Hf2NbZr3GeSi2 (Amm2) was studied in GGA-PBEsol, where its formation energy equals -0.6 eV/atom. Within BEEF-vdW, the (110) surface of Zr3Co2Ga4 (C2/m) (14.9 Å film) is found to have a density of states within about 0.2 eV of the Fermi level of 0.696 states/eV per atom. Within HSE06, neutral H at an interstitial site in Ca6S5 (C2/m) (33-atom host supercell, S-rich regime) (remark: doubtful: it includes the strain energy of another functional's geometry) is found to have a formation energy of -0.2 eV. Within MS2, ScAl2Si2(0001) (P-3m1) (slab thickness = 12.3 Å) is found to have a work function of 4.0 eV. Within HSE06, moganite (SiO2) (C2/c) is found to have a calculated widest gap near the Fermi level of 7.795 eV and a calculated gap between filled and empty levels of 7.795 eV. Measurements on SiO2 (amorphous, fused silica) find a band gap of 9.0 eV (298 K). Mn2ZnC(10-10) (P63/mmc) (slab thickness = 7.3 Å) was studied in r²SCAN, where its magnetic moment equals 1.5 μB/atom. Within r²SCAN, BaAgI3(0 0 1) (C2/m) (slab thickness = 5.1 Å) is found to have an electron affinity of 2.7 eV. RuIrCu2Al8 (P422) was studied in AM05, where its density of states within about 0.4 eV of the Fermi level equals 0.434 states/eV per atom.